{"formula": "NaSrZn2F8", "sg": "I-4, No. 82", "xc": "DFT-r2SCAN", "electrons per atom (filled shells, Zn 3d)": 9.8, "band centre from the Fermi level (filled shells, Zn 3d) [eV]": -3.52, "electrons per atom (filled shells, F 2p)": 5.7, "band centre from the Fermi level (filled shells, F 2p) [eV]": -1.67}
{"formula": "Zr2AgAu", "sg": "P4mm, No. 99", "xc": "DFT-r2SCAN", "electrons per atom (filled shells, Zr 4d)": 3.1, "band centre from the Fermi level (filled shells, Zr 4d) [eV]": -1.75, "electrons per atom (filled shells, Ag 4d)": 9.7, "band centre from the Fermi level (filled shells, Ag 4d) [eV]": -5.38, "electrons per atom (filled shells, Au 5d)": 9.6, "band centre from the Fermi level (filled shells, Au 5d) [eV]": -5.17}
{"formula": "LaIn2AlSe6", "sg": "C2/c, No. 15", "xc": "r²SCAN+rVV10", "electrons per atom (filled shells, La 5d)": 1.7, "electrons per atom (filled shells, La 4f)": 0.2, "band centre from the valence band top (filled shells, La 4f) [eV]": -1.40, "electrons per atom (filled shells, In 5s)": 1.0, "band centre from the valence band top (filled shells, In 5s) [eV]": -6.02, "electrons per atom (filled shells, In 5p)": 1.5}
{"formula": "Ca(SH)I", "sg": "P6_3mc, No. 186", "xc": "r²SCAN+rVV10", "electrons per atom (filled shells, H 1s)": 0.5, "band centre from the valence band top (filled shells, H 1s) [eV]": -4.43, "electrons per atom (filled shells, S 3p)": 5.0, "band centre from the valence band top (filled shells, S 3p) [eV]": -1.82, "electrons per atom (filled shells, I 5p)": 5.7, "band centre from the valence band top (filled shells, I 5p) [eV]": -1.09}
{"formula": "Zr2VPd4As4", "sg": "Pm, No. 6", "xc": "DFT-r2SCAN", "electrons per atom (filled shells, Zr 4d)": 3.0, "band centre from the Fermi level (filled shells, Zr 4d) [eV]": -2.86, "electrons per atom (filled shells, V 3d)": 3.9, "band centre from the Fermi level (filled shells, V 3d) [eV]": -1.74, "electrons per atom (filled shells, Pd 4d)": 9.2, "band centre from the Fermi level (filled shells, Pd 4d) [eV]": -3.66}
{"formula": "CoNi2Zn3", "sg": "Cmmm", "xc": "DFT-r2SCAN", "electrons per atom (filled shells, Co 3d)": 7.9, "band centre from the Fermi level (filled shells, Co 3d) [eV]": -2.39, "electrons per atom (filled shells, Ni 3d)": 9.1, "band centre from the Fermi level (filled shells, Ni 3d) [eV]": -1.81, "electrons per atom (filled shells, Zn 3d)": 10, "band centre from the Fermi level (filled shells, Zn 3d) [eV]": -7.50}
{"formula": "Y2Fe3Rh", "sg": "P6_3/mmc, No. 194", "xc": "DFT-r2SCAN", "electrons per atom (filled shells, Y 4d)": 2.3, "band centre from the Fermi level (filled shells, Y 4d) [eV]": -2.07, "electrons per atom (filled shells, Fe 3d)": 6.7, "band centre from the Fermi level (filled shells, Fe 3d) [eV]": -2.59, "electrons per atom (filled shells, Rh 4d)": 8.4, "band centre from the Fermi level (filled shells, Rh 4d) [eV]": -2.73}
{"formula": "PdIrSbO6", "sg": "P-31c, No. 163", "xc": "DFT-r2SCAN", "electrons per atom (filled shells, Sb 5p)": 1.0, "band centre from the Fermi level (filled shells, Sb 5p) [eV]": -6.29, "electrons per atom (filled shells, O 2p)": 4.9, "band centre from the Fermi level (filled shells, O 2p) [eV]": -4.39}